{"formula": "Re3MoS4Se4", "sg": "Pm", "xc": "PBE+D3(BJ)", "E_f [eV atom⁻¹]": -0.45}
{"formula": "Co8SiN", "sg": "P-42m", "xc": "PBE+D2", "remark": "doubtful: it includes the strain energy of another functional's geometry", "E_f [eV atom⁻¹]": 0.33}
{"formula": "ordered In0.6Al0.4N", "sg": "R3m", "xc": "r²SCAN", "E_f [eV atom⁻¹]": -0.58}
{"formula": "Sn3Ge2Pb9", "sg": "R3m", "xc": "r²SCAN", "remark": "doubtful: it includes the strain energy of another functional's geometry", "E_f [eV atom⁻¹]": 0.19}
{"formula": "HfSnO4", "sg": "P-4m2", "xc": "GGA-PBE", "remark": "doubtful: it includes the strain energy of another functional's geometry", "E_f [eV atom⁻¹]": -2.46}
{"formula": "In4PAs3", "sg": "Amm2", "xc": "PET-OMat-S (machine-learned potential)", "E_f [eV atom⁻¹]": -0.23}
{"formula": "BaSrHfPbO6", "sg": "F-43m", "xc": "GGA-PBE", "remark": "doubtful: it includes the strain energy of another functional's geometry", "E_f [eV atom⁻¹]": -2.46}
{"formula": "CsPbBr3", "sg": "Pnma", "xc": "LDA", "E_f [eV atom⁻¹]": -1.56}
{"formula": "ordered Ta0.5Nb0.5N", "sg": "Pmm2", "case": "ordered Pmm2 structure with 33% unlike-atom pairs", "xc": "LDA", "E_f [eV atom⁻¹]": -1.80}
{"formula": "WSe3", "sg": "C2/m", "xc": "GGA-PBEsol", "E_f [eV atom⁻¹]": -0.07}
{"formula": "TaWAl", "sg": "P-6m2", "xc": "rev-vdW-DF2", "E_f [eV atom⁻¹]": 0.21}
{"formula": "Hf2MoTiO8", "sg": "P-42m", "xc": "GGA-PBE", "remark": "doubtful: it includes the strain energy of another functional's geometry", "E_f [eV atom⁻¹]": -2.83}
{"formula": "PtPdSi2", "sg": "Cc", "xc": "GGA-PBE", "E_f [eV atom⁻¹]": -0.60}
{"formula": "PbZnSSe", "sg": "R3m", "xc": "MACE-MPA-0 (machine-learned potential)", "remark": "doubtful: it relaxed to a cell whose proportions differ from the given one's by over 8%", "E_f [eV atom⁻¹]": -0.47}
{"formula": "HfTi2Cr2N5", "sg": "R3m", "xc": "GGA-PBE", "E_f [eV atom⁻¹]": -1.21}
{"formula": "ordered Ta0.5Nb0.5Co2", "sg": "R-3m", "xc": "r²SCAN", "remark": "doubtful: it includes the strain energy of another functional's geometry", "E_f [eV atom⁻¹]": -0.07}